compound  space group  method  result
Hg₄Pd  Im-3m  r2SCAN  average QTAIM atomic volume of Pd 17.3 Å3; average QTAIM atomic volume of Hg 26.7 Å3
ZnCuSb₂  Amm2  r2SCAN  average QTAIM atomic volume of Cu 15.4 Å3; average QTAIM atomic volume of Zn 15.2 Å3; average QTAIM atomic volume of Sb 29.2 Å3